Calculated properties

At the r²SCAN level, La5Tl3 (I4/mcm) shows a net moment of 0.14 μB/atom.

According to HSE, Ba3PdV4(PO4)8 (P1) (remark: the magnetic order is undecided) has a net moment of 0.08 μB/atom.

According to HSEsol, LiGdMg14Se16 (I4/mmm) (remark: the magnetic order is undecided) has a net moment of 0.22 μB/atom.

According to r2SCAN+rVV10, CsK2VSe4 (Pnma) has a net moment of 0.00 μB/atom.

At the r²SCAN level, alpha-ThSi2-type lanthanum digermanide shows a net moment of 0.00 μB/atom.

At the r2SCAN+rVV10 level, BaIr2Al2 (P4/nmm) shows a net moment of 0.00 μB/atom.

At the r2SCAN+D4 level, Sc6TaTe7I7 (P-3) (remark: the magnetic order is undecided) shows a net moment of 0.10 μB/atom.

According to r²SCAN, ordered Zr3Ge0.5Si0.5 (Amm2) (remark: the magnetic order is undecided) has a net moment of 0.10 μB/atom.

According to r²SCAN, RbLiBaCaH6 (R3) has a net moment of 0.00 μB/atom.

According to GGA-PBEsol, NiRhAl2 (Fm-3m) has a net moment of 0.00 μB/atom.

At the r²SCAN level, Zr7CuC6 (R-3) shows a net moment of 0.00 μB/atom.

At the r2SCAN+rVV10 level, ZnGa2Se4 (C2) shows a net moment of 0.00 μB/atom.

According to HSEsol, Ca4CdO5 (I4/m) has a net moment of 0.00 μB/atom.

According to r2SCAN+rVV10, BiCuSI2 (P3m1) has a net moment of 0.00 μB/atom.

At the r2SCAN+rVV10 level, NaCa3MgRu2Si2 (P4/nmm) shows a net moment of 0.00 μB/atom.

At the r²SCAN level, EuTl3 (P63/mmc) shows a net moment of 0.00 μB/atom.

At the r2SCANh level, Ca7Ta16PoO48 (Cm) shows a net moment of 0.00 μB/atom.

At the r²SCAN level, Hf2ZrC2N (P6_3/mmc) shows a net moment of 0.00 μB/atom.

According to r2SCAN+rVV10, InMo2O4 (P-1) has a net moment of 0.00 μB/atom.

At the r²SCAN level, LaDyAl2O6 (Pmn2_1) (remark: 4f moments left out) shows a net moment of 0.00 μB/atom.

At the r2SCAN+rVV10 level, CsTaS3 (Cmc2_1) shows a net moment of 0.00 μB/atom.

According to r²SCAN, SrPb2Cd2S3F4 (P-4m2) has a net moment of 0.00 μB/atom.

According to r²SCAN, Cu2WMoO8 (C2/m) (remark: the magnetic order is undecided) has a net moment of 0.17 μB/atom.

At the optB86b-vdW level, LaHgBi (P4/nmm) shows a net moment of 0.00 μB/atom.